Computed values

We ran transition-state theory on r2SCAN+rVV10 on the reaction Ru(EtCp)2 → Ru(EtCp)* + EtCp* (Ru(EtCp)2 = bis(ethylcyclopentadienyl)ruthenium) at a full inhibitor layer of butanethiol (bound by BuSH → C4H9S* + ½ H2; 6.1 per nm²), less one molecule per cell, on bare (110) face of tungsten (1.48 nm² cell, gas at 10 Pa) (remark: not checked against measurements; a structure isn't fully relaxed; from a constrained structure, not a true saddle; the reference layer relaxed to a lower form; with estimated vibrations) and found that its log10 of the forward prefactor in s⁻¹ at 250 °C, with the adsorbed state as the initial state is 12.6 and its lg(k/s⁻¹) for the reaction starting from the adsorbed state, 250 °C is -32.0.